First-principles data

## one Xe atom on free-standing monolayer h-BN with a triangular nine-atom hole (six B and three N) whose 9 rim atoms each carry one H, at the transition state for passing through
r2SCAN+rVV10 results
widening of the opening (mean in-plane move of the nearest atoms away from the guest): 0.06 Å